Simulation summary

Compound  System  Theory  Remark  Peak cross-section of the O K-edge absorption (the only peak) [Mb]
melt-quenched amorphous InGaZnO4 (quench rate 270 K/ps)  O atom (neighbours Zn at 1.96 Å (which has 4 O), In at 2.10 Å (4 O), In at 2.24 Å (6 O), In at 2.37 Å (6 O)), non-defective cell, melt-quench realization 6, spectrum broadened by 1 eV, photon energies calibrated using the experimental ZnO peak  r²SCAN with a full core hole  not checked against measurements; a learned potential made the glass  1.01